{"compound": "PSiF7", "space_group": "P-1", "method": "r²SCAN+rVV10", "calculated min. direct gap [eV]": 4.187}
{"compound": "4H-tin disulfide", "system": "-2% uniaxial strain along [11-20]", "method": "DFT (r2SCAN)", "50th-percentile optical transition energy [eV]": 6.026}